First-principles data

With LAK on r2SCAN geometries, we obtain for an O atom (bonded to 2 Ga and 2 Zn; 2.42 Å from the defect) at interstitial H (charge +1; as a hydroxyl; nearest metals Ga at 2.4 Å, In at 2.4 Å, Zn at 2.5 Å, Ga at 2.6 Å and Ga at 2.9 Å) in amorphous In-Ga-Zn oxide (In:Ga:Zn = 2:3:1) (remark: such values missed their lab check; a learned potential made the glass) a quadrupole coupling C_Q of ¹⁷O of -2.59 MHz.

With ωB97M-V/C-PCM//B3LYP-D4, we obtain for the aqueous cleavage of the Si-C bond of Si(CH2SiH3)(OH)2-CH2SiH3 (a cluster model of SiC or SiCO) by OH⁻ (3 further explicit waters, etchant at 1 mol/L, associative path) (remark: this method missed its lab check; the change with temperature is unreliable) a log10 of the Eyring rate per bond in s⁻¹ (80 °C, 1 mol/L of etchant) of -2.3.

Calculations on the reaction O-H* + HfCl4 → O-HfCl3* + HCl on amorphous MoO3 with 4.1 OH per nm² (a model of molybdenum's native oxide) (1.46 nm² cell, gas at 10 Pa) with transition-state theory on HSE06-D3(BJ)//r2SCAN+rVV10 (remark: r2SCAN+rVV10 missed its lab check on sticking probabilities; one patch of a glass that a learned potential made) yield a log10 of the net rate per site in s⁻¹, ignoring competing reactions (150 °C) of 4.0, a log10 of the net rate per site in s⁻¹, ignoring competing reactions (250 °C) of 3.7, a log10 of the net rate per site in s⁻¹, ignoring competing reactions (350 °C) of 3.3 and a log10 of the net rate per site in s⁻¹, ignoring competing reactions (450 °C) of 2.9.

Calculations on SiMe4 adsorbed on amorphous InGaZnO4 with 6.9 OH per nm² (coverage 0.86 per nm², intact) with r2SCAN+rVV10 (remark: one small patch, and a learned potential made the glass; the surface is metastable, as it has a lower form) yield a shortest nonbonded distance from adsorbate C to surface H of 2.33 Å.

With PBEsol, we obtain for the polar Pca2₁ phase of ZrO$_{2}$ with 3.12 cat.% Mn and compensating vacancies on 1.56% of O sites (stress-free, one quasi-random Zr31MnO63 cell, uniform polarization reversal with oxygen crossing the cation planes, through Pbcm) (remark: not checked against measurements) a switching barrier of 129.0 meV per formula unit, an energy of the reversed state relative to the start, with the dopants left in place of 0.0 meV per formula unit and a spontaneous polarization (half the charge switched along c) of 65.3 μC/cm².

With ωB97M-V with measured sublimation enthalpies and rev-vdW-DF2's formation energy of the solid, we obtain for the reaction TaCl5(g) + 11 SiH2Cl2(g) → TaSi2(s) + 9 SiHCl3(g) + 13/2 H2(g) (remark: this method missed its lab check) a reaction enthalpy at 298 K of -2.88 eV.

With HSE06 (relaxed in HSE06), we obtain for interstitial H in amorphous In-Ga-Zn oxide (In:Ga:Zn = 3:2:1) (174-atom sample no. 4, Fermi level at the conduction band minimum, against ½H2) (remark: a learned potential made the glass; not checked against measurements) a formation energy at the most stable site (charge +1) of -1.22 eV, a formation energy at the most stable site (charge -1, counting only the hydride at -1) of 0.74 eV and a formation energy at the most stable site (charge -1, as a hydroxyl beside two trapped electrons) of 0.14 eV.

With HSE06 on r2SCAN geometries, we obtain for GaAs (F-43m) with Zn on 6.25% of the Ga sites (1.4×10²¹ cm⁻³) (periodic array of neutral dopants, at the undoped r2SCAN lattice, no spin-orbit coupling) (remark: this method missed its lab check) a rise of the absorption edge (undoped host with as many holes in rigid bands) of 0.652 eV, an optical effective mass (undoped host with as many holes in rigid bands) of 0.428 m_e and a unscreened plasma energy (undoped host with as many holes in rigid bands) of 2.10 eV.

Calculations on the reaction [C5H5N]* + Ru(PhEt)(Et-chd) → [C5H5N]Ru(PhEt)* + Et-chd (Ru(PhEt)(Et-chd) = (1-ethyl-1,4-cyclohexadiene)(ethylbenzene)ruthenium) at a full inhibitor layer of pyridine (bound by pyridine → pyridine*; 2.5 per nm²) on bare Ru(0001) slab (1.57 nm² cell) with r2SCAN+rVV10 (remark: not checked against measurements; a spectator ligand has slipped on or left its metal) yield a reaction energy (from the separated reactants to the separated products) of -0.64 eV.

With rev-vdW-DF2, we obtain for the reaction TiI4* + SiH3* → TiI3* + SiH3I* on Si-terminated TiSi(210) (axes b < c < a) (remark: this method missed its lab check; close to its periodic image, so may depend on the cell's size) an activation barrier from the separately adsorbed reactants of 0.41 eV.

Calculations on the reaction O-H* + Ru(tmm)(CO)3 → O-Ru(CO)3(tmm·H)* (Ru(tmm)(CO)3 = tricarbonyl(trimethylenemethane)ruthenium) at a full inhibitor layer of (tert-butyl)(dimethylamino)dimethylsilane (bound by SiMe2(tBu)(NMe2) + H* → SiC6H15* + C2H7N; 2.1 per nm²) on a-SiO$_{2}$ slab with 4.1 surface OH per nm² (1.45 nm² cell, gas at 10 Pa) with transition-state theory on HSE06-D3(BJ)//r2SCAN+rVV10 (remark: not checked against measurements; from a constrained structure, not a true saddle; one patch of a glass that a learned potential made; the slab has a lower form; with estimated vibrations) yield a Arrhenius activation energy of the reaction from the adsorbed state (250 °C) of 1.84 eV, a log10 of the rate constant of the reaction from the adsorbed state in s⁻¹ (250 °C) of -5.8, a log10 of the reverse rate constant in s⁻¹ (250 °C) of 5.7 and a log10 of the forward rate per site in s⁻¹, ignoring the reverse reaction (250 °C) of -13.6.

Calculations on Al$_\text{i}$ in Zr$_{4}$Al$_{3}$ (space group P6/mmm, no. 191) (Al-Al dumbbell on Al's site, oriented about ⟨112⟩) with RPBE + dilute-defect thermodynamics with r2SCAN vibrations (remark: not checked against measurements) yield a log10 of the equilibrium concentration per lattice site at 400 °C (stoichiometric crystal) of -27.7, a log10 of the equilibrium concentration per lattice site at 400 °C (0.2 at.% excess Al) of -23.7 and a log10 of the equilibrium concentration per lattice site at 400 °C (0.2 at.% excess Zr) of -31.6.

Calculations on an O atom (in OH; bonded to H, and to 2 Ir of the surface) of the adsorbed product of the step H2O → OH* + H* (H2O dissociates at a bond to H) on bare Ir(111) (coverage 0.98 per nm²) with RPBE ΔSCF on r2SCAN+rVV10 geometries (remark: the product may have lower forms) yield a core-level O 1s binding energy (from the Fermi level, calibrated to one measured line) of 530.71 eV.

Calculations on the gas-phase reaction MnCp(C2Me2)(CO)2 → MnCp(C2Me2)(CO) + CO (C2Me2: 2-butyne) with a collision-limit estimate on ωB97M(2)//PBE0-D3(BJ) (remark: not checked against measurements; far from the other functionals; a ground state's spin is unsure) yield a log10 of an upper bound on the high-pressure rate constant in s⁻¹ (200 °C) of -6.6, a log10 of an upper bound on the high-pressure rate constant in s⁻¹ (300 °C) of -2.1 and a log10 of an upper bound on the high-pressure rate constant in s⁻¹ (400 °C) of 1.1.

With B2GP-PLYP-D3(BJ)//ωB97X-D3(BJ), we obtain for the gas-phase ion-pair formation e⁻ + IrCp2 → IrCp⁺ + Cp⁻ + e⁻ (remark: not checked against measurements) a thermochemical threshold energy at 0 K of 9.40 eV.

With optB88-vdW//rev-vdW-DF2, we obtain for atomic Cl adsorbed on Si-terminated hexagonal MoSi2(10-11) (remark: the same calculation in rev-vdW-DF2 missed its lab check) an adsorption energy (negative if bound) of -3.58 eV and a formation energy (against HCl(g) and H2(g)) of -1.37 eV.

Calculations on an unsupported (100) slab of rutile SnO$_{2}$ (space group P42/mnm) containing 2 cation layers (bare) with HSE06 on r2SCAN+rVV10 geometries (remark: not checked against measurements; the k-mesh can miss a band edge) yield an electron affinity (from the bulk band edge, mean of both faces) of 6.22 eV.

Calculations on an O_3≡Si• defect near the interface of SiO$_{2}$ on the polar faces of 4H-SiC (4.6 Å into the amorphous SiO2 from interface 1, the Si face, (0001), of 4H-SiC against SiO2, total charge 0, reaction: Si-H → bare Si + H on a nearby anion) with HISS + transition-state theory with a kT/h prefactor (remark: one path at one site in one model; the same calculation in HSE06 missed its lab check) yield a log10 of the zero-point-corrected forward rate per second (at 125 °C) of -36.9, a log10 of the zero-point-corrected forward rate per second (at 400 °C) of -16.3, a log10 of the zero-point-corrected reverse rate per second (at 125 °C) of -4.2 and a log10 of the zero-point-corrected reverse rate per second (at 400 °C) of 3.0.

Calculations on the threading edge (a-type) dislocation in GaN (space group P63mc) (Burgers vector 1/3⟨11-20⟩, line along [0001], glide plane (1-100), core structure: 5/7 ring, dipole array with cores 17 Å apart) with r2SCAN (remark: not checked against measurements) yield a core energy (core radius b) of 0.952 eV/Å, a line energy (core and elastic parts) of 2.301 eV/Å, a prelogarithmic elastic factor of 0.793 eV/Å and an excess volume per unit length of 1.7 Å³/Å.

Calculations on Cl at the coincidence interface of Ir(111) with Ti(0001) (one solute atom per 1.02 nm², matched at 16:13 surface cells, rotated by 13.9°, Ti strained by 2.7% and 2.7%) with r2SCAN (remark: not checked against measurements; an idealized interface, with no sites tried inside the Ti; the interface's composition is only metastable; a lower structure may exist; a lower, rearranged form isn't counted; the conductor would break within itself first) yield a free-surface segregation energy from a substitutional site in bulk Ir (negative if bound) (solute on the Ti fracture surface) of -8.34 eV.

With HSE06//r2SCAN+rVV10, we obtain for the removal of one surface atom as GeBr(g) on initially bare Ge(100), with buckled dimers (p(2×2)), after adsorbing 3.1 HBr per nm² (1.28 nm² cell) (remark: not checked against measurements; an upper bound) a removal energy (at the easiest site found, with any ligands taken from the surface) of 4.85 eV.

With r2SCAN+rVV10, we obtain for the etch step (*Si)(*SiH)2SiH + HF(g) → (*Si)(*SiH)SiHF + *SiH2 (HF breaking the Si-Si chain bond) on Si(110), with one H on each top Si atom (1.25 nm² cell) a length of the new Si-F bond in the product of 1.62 Å and a length of the new Si-H bond in the product of 1.48 Å.

With DLPNO-CCSD(T)/CBS//B3LYP-D4 plus ωB97M-V/SMD solvation, we obtain for the conversion of SiF$_{2}$(OH)(CH$_{3}$) and HF to CH$_{4}$ and SiF$_{3}$(OH) in an aqueous medium (undissociated molecules at 1 mol/L in pure water, no explicit solvent) (remark: checked against only a few measurements; the continuum hydrates HF too weakly) a Gibbs energy of reaction at 25 °C of -113.1 kJ/mol.

Calculations on a free pair of neutral nitrogen and gallium atoms (lowest electronic state found, positive if the Ga end is positive) with scalar-relativistic r2SCAN yield a dipole moment (1.5 Å apart) of 2.08 D and a dipole moment (1.6 Å apart) of 2.25 D.